At the r2SCAN+rVV10 level, Se3TeY4 [P6_3/mmc] shows a ρ_calc of 6.00 g/cm3, an energy above the lowest-energy combination of other phases of 5 meV atom⁻¹, a cohesive energy per atom of 5.44 eV/atom and a Fermi-level density of states of 0.37 per eV per atom. As measured, S2Sn (P-3m1) has a cohesive energy of 3.49 eV per atom (heats of formation). As measured, S2Sn (α) has a density of 4.5 g/cm³. According to r2SCAN+rVV10, 4H-S2Sn has a ρ_calc of 4.38 g/cm3, an energy above the lowest-energy combination of other phases of -86 meV atom⁻¹ and a cohesive energy per atom of 3.73 eV/atom. At the r2SCAN+rVV10 level, Hg4S3Se [Pmn2_1] shows a ρ_calc of 7.68 g/cm3, an energy above the lowest-energy combination of other phases of 42 meV atom⁻¹, a cohesive energy per atom of 2.07 eV/atom and a Fermi-level density of states of 0.00 per eV per atom. Experimentally, InSe (phase not stated) has a density of 5.55 g/cm³. At the r2SCAN+rVV10 level, rock-salt InSe shows a ρ_calc of 6.50 g/cm3, an energy above the lowest-energy combination of other phases of 98 meV atom⁻¹, a cohesive energy per atom of 3.23 eV/atom and a Fermi-level density of states of 0.50 per eV per atom. At the r2SCAN meta-GGA level, Ag3F14Hf2 [P-1] shows a ρ_calc of 5.60 g/cm3, an energy above the lowest-energy combination of other phases of 25 meV atom⁻¹ and a cohesive energy per atom of 4.52 eV/atom. At the r2SCAN meta-GGA level, Ge3Pd8 [P-3] shows a ρ_calc of 10.74 g/cm3, an energy above the lowest-energy combination of other phases of 4 meV atom⁻¹, a cohesive energy per atom of 4.50 eV/atom and a Fermi-level density of states of 0.35 per eV per atom. According to r2SCAN meta-GGA, Al4Lu8O18Zn [P2_1] (non-spin-polarized) has a ρ_calc of 7.77 g/cm3 and a cohesive energy per atom of 6.73 eV/atom. As measured, CrSi2 (P6222) has a density of 4980 kg/m³ (hexagonal). According to r2SCAN+rVV10, C40 CrSi2 [P6_222] has a ρ_calc of 5.19 g/cm3, an energy above the lowest-energy combination of other phases of 21 meV atom⁻¹ and a cohesive energy per atom of 4.74 eV/atom. According to r2SCAN+rVV10, CdHgSTe [Pna2_1] has a ρ_calc of 6.62 g/cm3, an energy above the lowest-energy combination of other phases of 78 meV atom⁻¹ and a cohesive energy per atom of 2.29 eV/atom. According to r2SCAN meta-GGA, B31Co32Ni [Pm] (non-spin-polarized) has a ρ_calc of 7.70 g/cm3, a cohesive energy per atom of 5.67 eV/atom and a Fermi-level density of states of 0.377 per eV per atom. Experiment gives Cs2O3Sn2 (Pnma) a density of 4.84 g/cm³ (orthorhombic). According to r2SCAN+rVV10, Cs2O3Sn2 [Pnma] has a ρ_calc of 4.99 g/cm3, an energy above the lowest-energy combination of other phases of -51 meV atom⁻¹ and a cohesive energy per atom of 4.06 eV/atom. According to r2SCAN meta-GGA, Ir19P12Y5 [P-62m] has a ρ_calc of 13.56 g/cm3, an energy above the lowest-energy combination of other phases of 18 meV atom⁻¹, a cohesive energy per atom of 6.35 eV/atom and a Fermi-level density of states of 0.36 per eV per atom. At the r2SCAN meta-GGA level, CTa54 [P4/mmm] (non-spin-polarized) shows a ρ_calc of 16.53 g/cm3, a cohesive energy per atom of 7.97 eV/atom and a Fermi-level density of states of 1.154 per eV per atom. According to r2SCAN+rVV10, RaSSe2 [P-42_1m] has a ρ_calc of 5.91 g/cm3, an energy above the lowest-energy combination of other phases of 52 meV atom⁻¹ and a cohesive energy per atom of 3.70 eV/atom. In the lab, B3Ru7 (P63mc) shows a density of 10.789 g/cm³ (X-ray). According to r2SCAN meta-GGA, B3Ru7 [P6_3mc] has a ρ_calc of 10.84 g/cm3, an energy above the lowest-energy combination of other phases of 72 meV atom⁻¹, a cohesive energy per atom of 6.41 eV/atom and a Fermi-level density of states of 0.81 per eV per atom. At the r2SCAN+U level, CoO48V16Zn15 [P1] shows a ρ_calc of 5.13 g/cm3 and an energy above the lowest-energy combination of other phases of 19 meV atom⁻¹. At the DFT (PBEsol) level, InN3Sc4 [P6_3/mmc] shows a ρ_calc of 5.03 g/cm3, an energy above the lowest-energy combination of other phases of -6 meV atom⁻¹ and a Fermi-level density of states of 0.23 per eV per atom. According to DFT-LDA, Ag4Al4Sc3 [Immm] has a ρ_calc of 5.87 g/cm3, an energy above the lowest-energy combination of other phases of 43 meV atom⁻¹ and a Fermi-level density of states of 0.62 per eV per atom. At the r2SCAN meta-GGA level, CeGaIr [Pnma] shows a ρ_calc of 11.42 g/cm3, an energy above the lowest-energy combination of other phases of -71 meV atom⁻¹, a cohesive energy per atom of 5.54 eV/atom and a Fermi-level density of states of 1.00 per eV per atom. According to r2SCAN meta-GGA, Sb4Sr3Zn2 [C2/m] has a ρ_calc of 5.39 g/cm3, an energy above the lowest-energy combination of other phases of 9 meV atom⁻¹, a cohesive energy per atom of 2.92 eV/atom and a Fermi-level density of states of 0.10 per eV per atom. At the DFT (PBEsol) level, gamma′-Co3Ti shows a ρ_calc of 8.50 g/cm3, an energy above the lowest-energy combination of other phases of -24 meV atom⁻¹ and a Fermi-level density of states of 1.28 per eV per atom. At the r2SCAN meta-GGA level, CdInLiPd [F-43m] shows a ρ_calc of 8.20 g/cm3, an energy above the lowest-energy combination of other phases of -22 meV atom⁻¹, a cohesive energy per atom of 2.78 eV/atom and a Fermi-level density of states of 0.28 per eV per atom. According to r2SCAN meta-GGA, AsCd2Ge2P3 [C2] has a ρ_calc of 4.83 g/cm3, an energy above the lowest-energy combination of other phases of 3 meV atom⁻¹ and a cohesive energy per atom of 3.03 eV/atom. At the r2SCAN+rVV10 level, Bi2Br3I6Rb3 [P2_1/c] shows a ρ_calc of 4.76 g/cm3, an energy above the lowest-energy combination of other phases of 5 meV atom⁻¹ and a cohesive energy per atom of 2.62 eV/atom. At the r2SCAN meta-GGA level, Ga3NdZn [I4mm] shows a ρ_calc of 7.26 g/cm3, an energy above the lowest-energy combination of other phases of 11 meV atom⁻¹ and a Fermi-level density of states of 0.17 per eV per atom. According to r2SCAN meta-GGA, Hg5Ni2Sc4 [P2/m] has a ρ_calc of 9.99 g/cm3, an energy above the lowest-energy combination of other phases of -12 meV atom⁻¹, a cohesive energy per atom of 2.96 eV/atom and a Fermi-level density of states of 0.56 per eV per atom. According to r2SCAN meta-GGA, BiLiO2 [Pbcm] has a ρ_calc of 6.50 g/cm3, an energy above the lowest-energy combination of other phases of 96 meV atom⁻¹ and a cohesive energy per atom of 3.89 eV/atom. At the r2SCAN meta-GGA level, BN4Zr5 [I4/m] shows a ρ_calc of 6.93 g/cm3, an energy above the lowest-energy combination of other phases of 20 meV atom⁻¹, a cohesive energy per atom of 7.10 eV/atom and a Fermi-level density of states of 0.26 per eV per atom. According to r2SCANh, ClSe15Zn16 [Cm] has a ρ_calc of 5.09 g/cm3 and an energy above the lowest-energy combination of other phases of 70 meV atom⁻¹. At the r2SCAN meta-GGA level, As2CaNi2 [I4/mmm] shows a ρ_calc of 6.26 g/cm3, an energy above the lowest-energy combination of other phases of -20 meV atom⁻¹, a cohesive energy per atom of 4.14 eV/atom and a Fermi-level density of states of 0.46 per eV per atom. At the r2SCAN meta-GGA level, Hf2MnSi2 [P4/mbm] shows a ρ_calc of 9.51 g/cm3, an energy above the lowest-energy combination of other phases of 53 meV atom⁻¹, a cohesive energy per atom of 5.78 eV/atom and a Fermi-level density of states of 0.42 per eV per atom. According to r2SCAN meta-GGA, MnSi6V2 [C222] has a ρ_calc of 4.96 g/cm3, an energy above the lowest-energy combination of other phases of 22 meV atom⁻¹, a cohesive energy per atom of 4.88 eV/atom and a Fermi-level density of states of 0.24 per eV per atom.